| Formula | Space group | Theory | Remark | ΔHf [eV per atom] |
|---|---|---|---|---|
| Hf2ZnGa | P4/mmm | HSE | doubtful: it includes the strain energy of another functional's geometry | -0.27 |
| ZrZnK2S4 | P2/m, no. 10 | LDA | - | -1.41 |
| AuZr2C | P63/mmc, no. 194 | HSE | - | -0.75 |
| Sr2OTe | P4/nmm | GGA-PBEsol | - | -2.29 |
| NaSr2LiCl6 | R3 | GGA-PBEsol | - | -2.25 |
| CdRb2F6 | Fm-3m, no. 225 | r²SCAN | - | -2.09 |
| Al5N2PAs2 | R3m, no. 160 | HSE | - | -0.57 |
| Ga2ZnAgSr | I-4m2, no. 119 | PET-OMAD-S (machine-learned potential) | - | -0.35 |
| PtIrGeSi | Pmn21, no. 31 | r2SCAN+rVV10 | - | -0.60 |
| SnSb2Se2Te2 | R3m, no. 160 | r2SCAN+rVV10 | - | -0.21 |
| Zn5MgTe6 | P3m1, no. 156 | AM05 | doubtful: it includes the strain energy of another functional's geometry | -0.45 |
| In2AgLiS4 | I-4, no. 82 | PET-MAD-S 1.6 (machine-learned potential) | - | -0.88 |